| Compound | Symmetry | Case | Theory | Remark | Result |
|---|---|---|---|---|---|
| PdCaAs₂(001) surface | Cmcm | 4.6 Å thick | MS-B86bl | doubtful: it includes the strain energy of another functional's geometry | surface energy per unit area 0.5 J/m² |
| Mo₂AsP | Pmc2₁ | - | DFT-PBEsol | - | volume 15 Å3/atom |
| Ti4Ni3PtGe4 | P-43m | - | DFT-PBEsol | - | volume 15 Å3/atom |
| PbSnS2 | C2/m | (010) surface, 16.4 Å film | DFT-HSE06 | doubtful: it includes the strain energy of another functional's geometry | surface energy per unit area 0.1 J/m² |
| NiRhCaSi₂ | I-4m2 | neutral silicon vacancy, 25-atom supercell | DFT-r2SCAN | - | average outward breathing displacement of the defect's nearest neighbours 0.082 angstrom; largest atomic shift in the host crystal 0.184 angstrom |
| Nb₂PdS₂Se₄ | C2/m | neutral selenium vacancy (next to 2 Nb and 1 Pd), 27-atom supercell | DFT-PBEsol | - | DOS near E_F (about ±0.4 eV) 0.354 states/eV per atom |
| Ga₅AuTi₆(001) surface | Immm | 5.9 Å thick | DFT (LDA) | - | E_vac − E_F 3.9 eV |
| GaIr₃Y₂ | R-3m | - | mBEEF | - | DOS near E_F (about ±0.4 eV) 0.620 states/eV per atom |
| Nb5SnGe2 | Fmmm | neutral Nb-on-Sn antisite, 32-atom cell, from the pure elements | DFT-r2SCAN | - | energy of formation 2.1 eV |
| Mg6AgAl | I4/mmm | - | DFT-HSE06 | doubtful: it includes the strain energy of another functional's geometry | E_f 0.0 eV atom⁻¹ |
| SnAg₂LaGe | I4mm | - | DFT-PBEsol | - | E_f -0.5 eV atom⁻¹ |
| Rh₃Y₇ | P6₃mc | yttrium-site zirconium (site 1 of 3), 1 in every 28 substituted | DFT-HSE06 | - | energy of substitution 0.4 eV |
| PdCo₄Hf₅(110) surface | P4/mmm | 8.8 Å thick | vdW-DF2 | - | DOS near E_F (about ±0.2 eV) 0.811 states/eV per atom; spin polarization ratio near the Fermi energy 13.45 %; maximum atom-resolved spin moment 0.676 μB |
| NiCdF6 | R-3 | neutral Ni interstitial, 32-atom cell | DD-r2SCANH | - | computed max. energy gap near E_F 2.359 eV; computed E_LUMO − E_HOMO 0.000 eV; total spin magnetic moment of the cell 4 μB; maximum atom-resolved spin moment 1.770 μB |
| AlIrSc₂ | P4/mmm | - | PET-OMat-S (machine-learned potential) | - | wavenumber of the lowest-lying optical phonon at the Brillouin zone centre (negative if imaginary) 131.4 cm^-1 |
| CaSnN2 | R-3m | - | DFT-r2SCAN | - | modulus of rigidity (Hill average) 103.2 GPa; modulus of elasticity (Hill average) 254.1 GPa; elastic constant C11 311.9 GPa; elastic constant C12 100.1 GPa; elastic constant C13 72.04 GPa; elastic constant C33 308.6 GPa |
| AgNa₂Cl₃ | I4/mmm | - | N12-SX | - | computed electronic band gap 3.3 eV |
| AgPd | P-6m2 | neutral silver-on-palladium antisite defect, 36-atom supercell | r2SCAN+SOC | - | DOS near E_F (about ±0.4 eV) 0.436 states/eV per atom |
| AgNi₄La₂P₃ | P-4m2 | - | BLYP | - | DOS near E_F (about ±0.4 eV) 0.574 states/eV per atom |
| L12 Ru₃Nb | Pm-3m | niobium-site palladium, 1 in every 8 substituted | DFT-HSE06 | doubtful | energy of substitution 2.4 eV |
| VCsSe₂(100) surface | C2/c | 10.5 Å thick | r2SCAN+D3(BJ)-ATM | doubtful: it includes the strain energy of another functional's geometry | surface energy per unit area 0.3 J/m² |
| Li4OsH6 | R-3c | Ir substituting for Os, 1 in 4 | DFT-HSE06 | doubtful | total spin magnetic moment of the cell 0.250 μB; maximum atom-resolved spin moment 0.061 μB |
| MoHfSb₄(010) surface | Cm | 7.2 Å thick | r2SCAN+SOC | doubtful: it includes the strain energy of another functional's geometry | surface energy per unit area 1.2 J/m² |
| Sc3GeTe2 | Fddd | (001) surface, 6.0 Å film | HISS | - | DOS near E_F (about ±0.2 eV) 0.379 states/eV per atom |
| MgNiO2 | P-6m2 | - | AM05+U | - | net magnetization 0.5 μ_B/atom |
| CrRbCl₃ | C2/c | chromium-site bismuth (site 2 of 2), 1 in every 8 substituted | DFT-r2SCAN | not the ground state; doubtful: two programs disagree under PBEsol | total spin magnetic moment of the cell 29 μB |
| NbZr₃C₂N₂ | P-6m2 | - | OFR2 | doubtful: it includes the strain energy of another functional's geometry | E_f -1.4 eV atom⁻¹ |
| Li4Si2Se3S3 | P1 | - | PET-OMAD-S (machine-learned potential) | - | modulus of rigidity (Hill average) 12.78 GPa; modulus of elasticity (Hill average) 34.10 GPa; Γ-point frequency of the computational cell's topmost phonon branch 552.7 cm^-1; ΔE_mix vs. Cmc21 Li₂SiS₃ and Cmc21 Li₂SiSe₃ 4.600 meV/atom; Poisson's ratio (Hill) 0.334; isotropic aggregate V_P 4.299 km/s |
| PdRu₃Zr₂Si₃(010) surface | Amm2 | 16.3 Å thick | HSE12s | - | DOS near E_F (about ±0.2 eV) 0.404 states/eV per atom |
| Al₃Pd₄Ti(11-20) surface | R-3m | 6.5 Å thick | DFT-r2SCAN | - | DOS near E_F (about ±0.2 eV) 0.516 states/eV per atom |
| Al₂Co₃Mg | - | film with its surfaces parallel to the (110) planes, ≈8 Å thick, Al → Tl substitution at the outermost Al sites | DFT-HSE06 | doubtful | E_vac − E_F 4.0 eV |
| Ir₃Cr | Pm-3m | chromium-site silver, 1 in every 8 substituted | DFT-PBEsol | - | energy of substitution 2.3 eV |